Crystal & Space group & Method & Remark & ΔH$_{mix}$ relative to Ga$_5$AlN$_3$As$_3$ (P31m) and In$_5$AlN$_3$As$_3$ (P31m) [meV atom⁻¹] \\
\hline
In3Ga2AlN3As3 & Cm & BLYP & doubtful: it includes the strain energy of another functional's geometry & -75.63 \\